DFT results

According to optB88-vdW//r2SCAN+rVV10, HfCl4 adsorbed on a full inhibitor layer of phenol (bound by phenol + OH* → C6H5O* + H2O; 4.1 per nm²) on non-crystalline SiO2 with 4.1 surface OH groups per square nanometer (1.45 nm² cell) (remark: not checked against measurements; one patch of a glass that a learned potential made; the slab has a lower form) has a molecular E_ads, negative for exothermic adsorption of -0.71 eV.

At the transition-state theory on rev-vdW-DF2//r2SCAN+rVV10 level, the reaction MoOF3* + H2 → MoHF3(OH)* on amorphous HfO2 with 6.7 OH per nm², carrying the product of O-H* + MoOF4 → O-MoOF3* + HF (1.19 nm² cell, gas at 10 Pa) (remark: not checked against measurements; one patch of a glass that a learned potential made; the precursor's own reaction is doubtful; with estimated vibrations) shows a log10 of the first-order rate constant for reaction of the adsorbed species, in s⁻¹, at 250 °C of -6.1.

At the transition-state theory on optB88-vdW//r2SCAN+rVV10 level, H2 adsorbed on a full inhibitor layer of butyltrihydroxysilane (bound by Si(nBu)(OH)3 → SiC4H11O3* + ½ H2; 5.1 per nm²) on bare Ru(0001) slab (1.57 nm² cell, gas at 10 Pa) (remark: r2SCAN+rVV10 missed its lab check on layers' densities and losses) shows a log10 θeq of the intact molecule at 250 °C, neglecting reactions of -10.6.

According to transition-state theory on optB88-vdW//r2SCAN+rVV10, WF6 adsorbed on a full inhibitor layer of acetylacetone (enol) (bound by Hacac → C5H7O2* + ½ H2; 2.7 per nm²), less one molecule per cell, on bare W(110) slab (1.48 nm² cell) (remark: not checked against measurements; with estimated vibrations) has an Arrhenius activation energy for molecular desorption (400 °C) of 2.13 eV, a log10(k_des/s⁻¹) for molecular desorption at 250 °C of -2.9, a log10(k_des/s⁻¹) for molecular desorption at 400 °C of 1.7 and a log10(k_des/s⁻¹) for molecular desorption at 550 °C of 4.6.

According to transition-state theory on optB88-vdW//r2SCAN+rVV10, the reaction [C8H17S]* + RuO4 → [C8H17S]ORuO3* at a full inhibitor layer of 1-octanethiol (bound by OctSH → C8H17S* + ½ H2; 6.1 per nm²) on bare Cu(111) (1.48 nm² cell, gas at 10 Pa) (remark: not checked against measurements; from a constrained structure, not a true saddle; the top may be a constrained point on the way into the layer; with estimated vibrations) has a log10 of the first-order rate constant for reaction of the adsorbed species, in s⁻¹, at 250 °C of -11.5.

At the transition-state theory on optB88-vdW//r2SCAN+rVV10 level, the reaction [C6H9]* + RuO4 → [C6H9]O2RuO2* at a full inhibitor layer of 1-hexyne (bound by BuCCH → C6H9* + ½ H2; 5.6 per nm²) on clean TiN (100) facet (1.78 nm² cell, gas at 10 Pa) (remark: not checked against measurements; from a constrained structure, not a true saddle; its electronic state is in doubt; other bonds change too; the adsorbed precursor is ionized, so this holds only at about one per cell; the rate leaves out the wait in a deeper state, so may be far too fast; the top may be a constrained point on the way into the layer; with estimated vibrations) shows a common logarithm of the net per-site reaction rate in s⁻¹ at 150 °C, competition from other reactions ignored of 4.3, a common logarithm of the net per-site reaction rate in s⁻¹ at 250 °C, competition from other reactions ignored of 4.2 and a common logarithm of the net per-site reaction rate in s⁻¹ at 350 °C, competition from other reactions ignored of 3.9.